{"compound": "TcCs₂F₆", "space_group": "P3̄m1", "method": "DFT (PBEsol)", "reflectivity at 589 nm [%]": 7.362, "589 nm refractive index": 1.745, "k (589 nm)": 0.000, "193 nm refractive index": 1.762, "k (193 nm)": 0.029}
{"compound": "Cd3ZnS2Te2", "space_group": "R3m", "method": "HISS+SOC", "V/N [Å^3/atom]": 28}
{"compound": "Sc₆S₂OSe₆", "space_group": "Imm2", "system": "-2.4% (001) biaxial strain", "method": "HSE06 hybrid DFT", "maximum first-shell bond length around scandium [Å]": 2.594, "out-of-plane strain normal to (001) [%]": 3.156}
{"compound": "CdAg5Zn2", "space_group": "I4/mmm", "method": "DFT (PBEsol)", "V/N [Å^3/atom]": 16}
{"compound": "TlTeS", "space_group": "P2₁/c", "method": "DFT (PBEsol)", "reflectivity at 589 nm [%]": 52.11, "589 nm refractive index": 3.643, "k (589 nm)": 2.978, "193 nm refractive index": 1.500, "k (193 nm)": 1.843}
{"compound": "Ag2Se", "space_group": "Cmcm", "system": "on the lattice of Ag2S", "method": "B1WC", "calculated minimum direct band gap [eV]": 1.710, "observed": "unstrained Ag2Se (orthorhombic, P212121): band gap 0.15 eV"}
{"compound": "GeSi₂O₆", "space_group": "C222", "system": "+1.6% (001) biaxial strain", "method": "r2SCAN meta-GGA", "CBM effective mass [mₑ]": 0.54}
{"compound": "Cs₂PF₆", "space_group": "Fm3̄m", "method": "SevenNet-0 (machine-learned potential)", "E_f [eV/atom]": -2.7}
{"compound": "NiMn₃Y₂Si₄", "space_group": "P4̄m2", "method": "PET-OMat-S (machine-learned potential)", "E_f [eV/atom]": -0.7}
{"compound": "chalcopyrite CuBSe2", "space_group": "I-42d", "method": "DFT (PBEsol)", "calculated minimum direct band gap [eV]": 1.359}
{"compound": "Ir₂Nb₃Zr₃", "space_group": "Pmm2", "method": "r2SCAN+SOC", "remark": "doubtful: it includes the strain energy of another functional's geometry", "E_f [eV/atom]": -0.5}
{"compound": "Pb₂GaNiO₆", "space_group": "R3", "method": "TM", "mean density of states in a window of roughly ±0.2 eV centred on EF [states/eV per atom]": 0.307, "spin polarization near the Fermi level [%]": 7.03, "highest spin magnetic moment among all atomic sites [Bohr magnetons]": 1.605}
{"compound": "CoIr₂Y₂", "space_group": "Immm", "system": "15 GPa", "method": "WC", "mean density of states in a window of roughly ±0.2 eV centred on EF [states/eV per atom]": 0.971, "spin polarization near the Fermi level [%]": -43.81, "highest spin magnetic moment among all atomic sites [Bohr magnetons]": 0.837}
{"compound": "CuSc₄SeS₂", "space_group": "P2/m", "system": "in the Y₄CuSeS₂ lattice", "method": "r2SCAN meta-GGA", "average nearest-neighbor distance [Å]": 2.772, "mean bond length between the Sc site and its 6 nearest neighbours [Å]": 2.821}
{"compound": "SnSTe", "space_group": "I2₁2₁2₁", "method": "SCAN+rVV10", "V/N [Å^3/atom]": 33}
{"compound": "InZr₃N", "space_group": "Pm3̄m", "system": "uniaxial strain ε = -1% along [001]", "method": "BEEF-vdW", "applied uniaxial stress (σ > 0 for tension) [GPa]": 1.006}